Computed values

At the HSE06 hybrid DFT level, a neutral In vacancy (4-fold site) in Ni3In7 in Im-3m (40-atom cell) shows a density of states within about 0.4 eV of the Fermi level of 0.277 states/eV per atom.

According to GGA-PBEsol, ordered In0.5Al0.5S in P-1 has a bulk modulus of 24 GPa.

According to r2SCAN meta-GGA, neutral nitrogen in an interstitial position (N_i) in CaCo2SiGe in I4mm (25-atom supercell) has a density of states within about 0.4 eV of the Fermi level of 0.463 states/eV per atom.

According to r2SCAN-L, Ir2Co3 in I4/mmm has a density of states within about 0.4 eV of the Fermi level of 1.162 states/eV per atom, a spin polarisation near the Fermi level of -36.45 % and a largest spin moment on one atom of 1.784 μB.